Crystal & Space group & System & Method & Result \\
\hline
ScB$_{5}$P$_{6}$ & #38 & same cell size and shape as AlB$_{5}$P$_{6}$ & PBE+D3(BJ) & mean distance to the closest neighbouring atom 1.873 angstrom; mean Sc-site bond distance (CN = 3) 2.255 angstrom \\
GeGaSbSe4 & - & sheet & DFT (PBE) & mean distance to the closest neighbouring atom 2.648 angstrom; separation of the outermost nuclei along the surface normal 10.28 angstrom; a-axis lattice constant 3.878 angstrom; b lattice parameter 6.869 angstrom; mean Ga-site bond distance (CN = 6) 2.773 angstrom \\